compound  case  theory  remark  infrared band strength per cell for out-of-plane polarisation [km/mol]
SiO2(101) (α-cristobalite, 4.9 single silanols/nm²)  band of the Si-O stretch of OH bonded to Si (mixed with the motion of the slab's own bonds; the lower in wavenumber of 2 such; one mode per cell) at the reacting site before the step O-HfCl3* + HCOOH → O-HfCl2(O2CH)* + HCl (earlier: HfCl4 binds at O-H and loses Cl as HCl), cell area 1.6 nm²  rev-vdW-DF2  not checked against measurements  41